## Cu4CaP2 in R-3m
LDA results
remark: doubtful: it includes the strain energy of another functional's geometry
ΔE_f: -0.45 eV/atom

## Ti5Ta2 in I4/mmm
r2SCAN+D3(BJ)-ATM results
ΔE_f: 0.10 eV/atom

## ZrMg2S3O in Cm
MACE-MPA-0 (machine-learned potential) results
ΔE_f: -1.73 eV/atom

## InAl3P2Sb2 in C2
r2SCAN+SOC results
remark: doubtful: it includes the strain energy of another functional's geometry
ΔE_f: -0.42 eV/atom